With TASK, we obtain for a C dangling bond (backed by three Si) near the interface of SiO2 on 4H-SiC(1-100) (0.4 Å into the 4H-SiC from interface 1) (remark: one site in one model; shallow levels aren't counted) a favored charge state with the Fermi energy at the 4H-SiC VBM of 0.00 e and a most stable charge state when EF lies at the CBM of 4H-SiC of -1 e.